DFT results

MACE-MPA-0+D3(BJ) (machine-learned potential) run on Ca2Al2Se5 (P-3m1), +0.5% biaxial strain in the (0001) plane finished: strain energy per atom = 0.346 meV/atom, mean in-plane stress (negative in compression) = 0.425 GPa
LDA run on Al₄NiGe (P4/mmm) finished: lowest optical phonon frequency at Γ (imaginary shown as negative) = 127.6 cm⁻¹
PBEsol run on PdAl6Ge2 (P-62m) (remark: without LO-TO splitting) finished: top zone-centre optical mode = 318 cm⁻¹
MACE-MPA-0 (machine-learned potential) run on PtCaCN (P4/nmm) finished: formation energy from the elements = -0.46 eV atom⁻¹